First-principles data

When Hf2TiO6 (P42/mnm) is calculated with r2SCAN+rVV10, the density is 7.87 g/cm^3, the decomposition energy (negative if stable) is 57 meV atom⁻¹ and the atomization energy per atom is 7.58 eV atom⁻¹.
When SrMg$_{6}$Zn$_{3}$ (C2/m) is calculated with r2SCAN+rVV10, the density is 3.35 g/cm^3, the decomposition energy (negative if stable) is 3 meV atom⁻¹, the atomization energy per atom is 1.90 eV atom⁻¹ and the N(E$_{F}$) is 0.37 per eV per atom.